Computed values

When the reaction MoO2Cl2* + Si* → MoO2Cl* + SiCl* on the Mo(321) surface is calculated with r2SCAN+rVV10//rev-vdW-DF2 (remark: this method puts whole depositions too far uphill), the reaction energy (each species adsorbed separately) is 0.86 eV. We ran transition-state theory on optB88-vdW//r2SCAN+rVV10 on TiBr4 adsorbed on a full inhibitor layer of (dimethylamino)trimethylsilane (bound by SiMe3(NMe2) + H* → SiC3H9* + C2H7N; 0.7 per nm²) on methyl-functionalized amorphous SiO2 (model of SiOCH) with 2.8 Si-CH3/nm² and 1.4 OH/nm² (1.45 nm² surface unit cell, gas-phase pressure of 10 Pa) (remark: not checked against measurements; one patch of a glass that a learned potential made; the slab may have a lower form; with estimated vibrations) and found that its log10 of the equilibrium fractional coverage by the intact molecule, ignoring reactions (400 °C) is -8.7. We ran r2SCAN on Sr on Hf's site in HfZrO4 (Pc) (polar orthorhombic phase, Hf and Zr in alternate (001) planes, charge -2) and found that its Bader charge of Hf (mean over 2 atoms 3.6 Å from the defect's centre) is 2.65 e, its Bader charge of Zr (one atom 3.7 Å from the defect's centre) is 2.65 e and its Bader charge of Hf (one atom 3.8 Å from the defect's centre) is 2.62 e. When the reaction of adsorbed cyclo[C(CHC)CHCHCHCH] with adsorbed O to adsorbed cyclo[C(CHC)CCHCHCH] and OH on Ru(0001) is calculated with r2SCAN+rVV10//rev-vdW-DF2 (remark: not checked against measurements), the reaction energy (each species adsorbed separately) is 1.39 eV. When InP (F-43m) (in biaxial tension in (100), equal strains in the plane, free along its normal) is calculated with HSE06 on r2SCAN geometries (remark: not checked against measurements; a rough estimate, from a coarse k-mesh), the ideal biaxial strength (estimated at r2SCAN's peak strain) is 11.9 GPa. We ran LAK on r2SCAN geometries on an O atom (bonded to 3 In at 2.04 to 2.11 Å) in amorphous indium gallium zinc oxide with an atomic ratio of In:Ga:Zn = 4:1:1 (quenched sample no. 2, free of defects) (remark: such values missed their lab check; a learned potential made the glass) and found that its quadrupole coupling C_Q of ¹⁷O is 4.03 MHz. We ran HSE06 (partly with r2SCAN force constants) + T-matrix and Boltzmann transport on a Ti dopant on an Al site in B3 AlP (q = +1, defect density 1×10²⁰ cm⁻³, RTA at 300 K, without phonon-carrier scattering) (remark: the same calculation in r2SCAN missed its lab check on dopants that give free carriers; the defect's scattering is probably a little low) and found that its phonon frequency (below which 50% of the heat is carried) is 2.4 THz and its phonon mean free path (below which 50% of the heat is carried) is 240 nm. We ran r2SCAN+rVV10 on a wurtzite AlN(0001) film sandwiched between two W(110) electrodes under short-circuit boundary conditions (thickness 8 cation planes, bcc-W strained in plane to the ferroelectric, atomically sharp interfaces, monodomain) (remark: not checked against measurements) and found that its out-of-plane zero-field polarization of the structure in the film's middle (counted from the layered hexagonal structure) is 137.4 μC/cm², its electric displacement field in the film's middle is 139.4 μC/cm², its out-of-plane strain in the film's middle (relative to the bulk at the same in-plane lattice) is 0.2 % and its mean out-of-plane polar cation-anion offset in the bulk is 0.59 Å. We ran r2SCAN+rVV10 on the reaction BH3(g) → BH2* + H* (dissociative adsorption) at the two atoms of one dimer (bare Ge and bare Ge) on H/Ge(001)-(2×1), H-covered everywhere but the reaction site (2.56 nm² surface cell) and found that its B-Ge distance at the transition state (a bond that the reaction forms) is 2.04 Å, its H-Ge distance at the transition state (a bond that the reaction forms) is 1.59 Å, its B-H distance at the transition state (a bond that the reaction breaks) is 1.85 Å and its lower bound on the transition state's imaginary frequency is 394 cm-1. When H in an interstitial position in InGaZnO4 (P2/m) (cation-ordered supercell, global-minimum configuration found per charge state) is calculated with r2SCAN (remark: not checked against measurements), the relaxation volume (charge +1, Fermi level at the valence band top) is 6.1 Å³, the relaxation volume (charge +1, Fermi level at the conduction band bottom) is 9.3 Å³, the slope of the formation energy with tensile biaxial strain in the (001) plane (charge +1, Fermi level at the valence band top) is 59 meV/% and the slope of the formation energy with tensile strain under uniaxial stress along [100] (charge +1, Fermi level at the valence band top) is 0 meV/%. When Mg substituting for Sc at the (111) coherent twin boundary in Al3Sc (Pm-3m) (mirror-related twin domains) is calculated with RPBE on rescaled r2SCAN geometries (VASP) (remark: not checked against measurements), the segregation energy (on the site nearest the fault plane, negative if bound) is -0.098 eV. We ran PBEsol on wurtzite-type GaN with lutetium substituted on 8.33% of the cation sites ((0001) film, equibiaxial strain +1%, one SQS realization, cell contents Ga44Lu4N48) (remark: not checked against measurements) and found that its electromechanical coupling kt² is 4.0 %.